DFT results

formula; space group; functional; result
LiSbF6; Fm-3m; DFT (r2SCAN); "electronic permittivity 1.86; lowest optical vibration at Γ -52 cm⁻¹; highest vibration at Γ, with the longitudinal shift 709 cm⁻¹"
ReO3-type calcium hexafluorozirconate; -; DFT (r2SCAN); "electronic permittivity 1.90; lowest optical vibration at Γ 18 cm⁻¹; highest vibration at Γ, with the longitudinal shift 629 cm⁻¹"
Ca2SbCl; R-3m; DFT (r2SCAN); electronic permittivity 5.97
Tl₂HgGeSe₄; #121; DFT (r2SCAN); electronic permittivity 9.19
double perovskite Ba₂YBiO₆; #225; DFT (r2SCAN); "electronic permittivity 4.31; lowest optical vibration at Γ -103 cm⁻¹; highest vibration at Γ, with the longitudinal shift 719 cm⁻¹"
Cs₂LiTlF₆; #225; DFT (r2SCAN); "electronic permittivity 2.50; lowest optical vibration at Γ 81 cm⁻¹; highest vibration at Γ, with the longitudinal shift 431 cm⁻¹"
cubic zinc hexafluorozirconate; -; DFT (r2SCAN); "electronic permittivity 2.11; lowest optical vibration at Γ -31 cm⁻¹; highest vibration at Γ, with the longitudinal shift 664 cm⁻¹"
Ba₂SbCl; #166; DFT (r2SCAN); electronic permittivity 6.16